Simulation summary

formula & symmetry & theory & result \\
\hline
Ca3Co2H12 & P-3m1 & r2SCAN & n-type DOS effective mass 3.6 m0; N$_c$ at room temperature 1.7e+20 cm⁻³; CB1–CB2 separation 0.67 eV; valence-band hole effective mass 45 m0; hole DOS effective mass 45 m0; VB effective density of states at room temperature 7.5e+21 cm⁻³ \\
RuRhPt2 & I-4m2 & r2SCAN & electric field gradient V$_{zz}$ at Ru 0.78 ×10²¹ V/m²; electric field gradient asymmetry η at the ruthenium nucleus 0.00; Ru NQCC (absolute value) 8.73 MHz; maximum ruthenium nuclear quadrupole resonance (NQR) frequency 2.62 MHz; electric field gradient V$_{zz}$ at Rh -0.19 ×10²¹ V/m²; electric field gradient asymmetry η at the rhodium nucleus 0.00 \\